Bi₂O₂Se (space group I4/mmm), point defect Si_Se, 1 in 5 / HISS / calculated largest spacing between adjacent energy levels near the Fermi level 0.665 eV / calculated energy gap between occupied and unoccupied states 0.665 eV / net magnetic moment of the simulation cell (spin only) 2 μ_B / maximum local spin moment 0.991 μ_B
HfNb₃V₂N₆ (hafnium niobium vanadium nitride) (space group P3m1), point defect Zr_Hf, 1 in 4 / PBEsol+DMFT / largest paramagnetic-state d-shell local moment at long times 0.157 μ_B / largest equal-time local magnetic moment of any d shell 1.719 μ_B
HfTiSi (hafnium titanium silicide) (space group P4/nmm) / OFR2 / density of states within about 0.2 eV of the Fermi energy 0.814 states/eV per atom
2H-VSe2 (space group P63/mmc), neutral O interstitial, 24-atom cell / PBEsol+DMFT / largest paramagnetic-state d-shell local moment at long times 0.822 μ_B / largest equal-time local magnetic moment of any d shell 1.947 μ_B
MoCS (space group Cmc21) / OFR2 / density of states within about 0.4 eV of the Fermi energy 0.224 states/eV per atom
Nb₂O₅ (niobium oxide) (space group P1̄), point defect Ge_Nb, 1 in 8 / GGA-PBEsol (remark: doubtful: it relaxed to a cell whose proportions differ from the given one's by over 8%) / calculated largest spacing between adjacent energy levels near the Fermi level 1.830 eV / calculated energy gap between occupied and unoccupied states 0.085 eV [experiment: Nb2O5 (phase not stated): band gap = 3.4 eV (n-type)]
Pb8Cd2Te3SSe6 (space group Pm) / GGA-PBEsol / formation energy from the elements -0.46 eV atom⁻¹
Sr4RuFe3O12 (space group P4/mmm), neutral Ru-on-Fe antisite (site 1 of 3), 40-atom cell / r²SCAN / mean radial shift ⟨Δr⟩ of the defect's first neighbours (negative if inward) 0.036 angstrom / maximum change in position of a host atom 0.059 angstrom
Ni-Cu-Zn compound Ni₄Cu₃Zn (space group I4/mmm), (100) slab, 4.0 Å film / HSE / spin polarization near E_F 3.01 % / maximum local spin moment 0.922 μ_B
IrLa₆P₂Se₃ (space group P1̄), point defect Te_Se (site 2 of 2), 1 in 9 / SG4 / density of states within about 0.4 eV of the Fermi energy 0.502 states/eV per atom
La-Au-In compound LaAu₂In₂ (space group I4/mmm) / MACE-MPA-0 (machine-learned potential) / elastic stiffness constant C44 22.35 GPa / Poisson's ratio (Voigt–Reuss–Hill average) 0.395 / v_L (polycrystal) 3.062 km/s / aggregate shear-wave velocity V_S 1.274 km/s / Debye temperature from elastic constants 147.8 K
InGaAlTe₄ (indium gallium aluminum telluride) (space group I4̄) / GGA-PBEsol (remark: doubtful: the cell and its end members may not have kept one structure) / In₂AlTe₄–Ga₂AlTe₄ mixing energy (I4̄2m endmembers as reference) -4.997 meV/atom